DFT results

According to HSE06, K4ZnP2 (space group R-3m, #166) has a theoretical Eg (direct) of 1.70 eV.

At the r2SCAN level, Na5BrCl4 (space group I4/mmm, #139) shows a theoretical Eg (direct) of 5.56 eV.

At the HSE06 level, Tl2GaAlTe4 (space group I-42m, #121) shows a theoretical Eg (direct) of 0.96 eV.

At the HSE06 level, KBa2NbO5 (space group I4/mcm, #140) shows a theoretical Eg (direct) of 3.39 eV.

According to HSE06, Ba2HfS4 (space group I4/mmm, #139) has a theoretical Eg (direct) of 1.78 eV.

According to HSE06, Li4In2O5 (space group Cmmm, #65) has a theoretical Eg (direct) of 4.04 eV.

At the HSE06 level, KYS2 (space group R-3m, #166) shows a theoretical Eg (direct) of 4.10 eV.

According to HSE06, CsAlPo2 (space group I4/mcm, #140) has a theoretical Eg (direct) of 2.37 eV.

At the HSE06 level, CuAuI2 (space group Cmme, #67) shows a theoretical Eg (direct) of 2.57 eV.

At the r2SCAN level, CsPbF3 (space group R3c) shows a theoretical Eg (direct) of 4.10 eV.

According to r2SCAN, O3-NaScO2 (space group R-3m) has a theoretical Eg (direct) of 5.25 eV.

At the HSE06 level, ScAlCS (space group P63mc) shows a theoretical Eg (direct) of 2.52 eV.

At the HSE06 level, half-Heusler ZrPtSn shows a theoretical Eg (direct) of 2.17 eV.

According to HSE06, Rb3Pb2F11 (space group I4/mmm, #139) has a theoretical Eg (direct) of 5.09 eV.

According to PBEsol, Ag2SnCl6 (space group P-31m, #162) has a theoretical Eg (direct) of 0.52 eV.

At the HSE06 level, Ba2InSbSe5 (space group Cmc21, #36) shows a theoretical Eg (direct) of 2.03 eV.